Compound  Case  Theory  Remark  ⁷¹Ga QCC (C_Q) [MHz]
a-In–Ga–Zn–O with cation ratio In:Ga:Zn = 2:1:2  Ga atom (bonded to 5 O; 3.49 Å from the defect) at an O vacancy holding two H (charge +2; as one H on metal and a hydroxyl; the missing O was bonded to 2 In, 1 Ga and 1 Zn; nearest metals Zn at 1.9 Å, In at 2.2 Å, Ga at 2.4 Å, In at 2.6 Å and Zn at 3.2 Å)  LAK on r2SCAN geometries  such values missed their lab check; a learned potential made the glass; the sign means little, as η is near 1  25.2